First-principles data

With rev-vdW-DF2, we obtain for substitutional Hf at a lattice site 2.0 Å below the ferromagnetic Ni(111) surface a Hf height above the topmost atoms of the clean surface of -1.84 Å, a distance of Hf from the ideal lattice position of 0.16 Å, a d$_{min}$(Hf–Ni) of 2.51 Å, a QTAIM charge of Hf of 1.40 e, a change in the slab's magnetic moment of -4.1 μ_B and a largest shift in a host atom's position of 0.23 Å. With rev-vdW-DF2, we obtain for one Hf dopant at a first-layer Mo lattice site of the Mo(100) slab a Hf height above the topmost atoms of the clean surface of 0.30 Å, a distance of Hf from the ideal lattice position of 0.37 Å, a d$_{min}$(Hf–Mo) of 2.83 Å, a QTAIM charge of Hf of 0.85 e and a largest shift in a host atom's position of 0.10 Å.